Simulation summary

m-ZrO2, H_i–H_i center, charge +1, spin 1/2, about C1 symmetry, nucleus: Zr with 7 O at 2.13 to 2.25 Å and 1 H at 2.39 Å, with the most spin by r2SCAN on HSE06 geometries (remark: hardly checked against measurements for such a metal; this charge is never the stable one; the orbital term is left out, and may be large; the isotropic part lacks core polarization; in a test radical the isotropic part was over 25% off the all-electron value) → axial ⁹¹Zr hyperfine coupling b (A∥ = a + 2b) -8.22 MHz
HfZrO4 (Pc), interstitial N, polar orthorhombic phase, Hf and Zr in alternate (001) planes, charge 0, spin 1/2, about C1 symmetry, nucleus: Zr with 7 O at 2.02 to 2.25 Å and 1 N at 2.89 Å, 2.89 Å from the atom with the most spin by DD-PBE0 on HSE06 geometries (remark: the isotropic part lacks core polarization) → axial ⁹¹Zr hyperfine coupling b (A∥ = a + 2b) -1.74 MHz
zircon-type ZrSiO4, point defect Va_O, charge -1, spin 1/2, about Cs symmetry, nucleus: Zr with 7 O at 2.21 to 2.37 Å, with the most spin by HSE06 hybrid DFT (remark: hardly checked against measurements for such a metal; the orbital term is left out, and may be large; the isotropic part lacks core polarization) → axial ⁹¹Zr hyperfine coupling b (A∥ = a + 2b) 23.6 MHz